r2SCAN+rVV10 run on SiO2(101) surface in the α-cristobalite phase with a silanol number of 4.9 OH/nm² (single silanols), etch step (*CH2)SiF(CH3)2 + H2O(g) → *CH3 + SiF(CH3)2(OH)(g) (H2O breaking the last Si-C back bond), cell area 1.63 nm² finished: E_HOMO (slab, before reaction, vs. vacuum) = -7.63 eV, energy of the lowest unoccupied state of the initial slab, referenced to vacuum = -1.11 eV, change Δp in the outward component of the cell's electric dipole moment from the starting surface to the activated complex = -0.19 e Å
r2SCAN+rVV10 run on a-InGaZnO4 (6.9 OH/nm²), surface O atom (bonded to H and In, and to Al of the adsorbate; 0.7 Å above the adsorbate-free surface's top heavy atom) beside the adsorbed product of the step O-H* + O-AlMeCl* → (O)2AlCl* + CH4 (earlier: AlMe2Cl monomer binds at O-H and loses Me as CH4), coverage 0.86 × 10¹⁴ cm⁻² (remark: one small patch, and a learned potential made the glass; the surface is metastable, as it has a lower form; the product may have lower forms) finished: bond length d(O-H) = 0.96 Å, bond length d(O-In) = 2.24 Å, O–Al(ads) bond length = 1.76 Å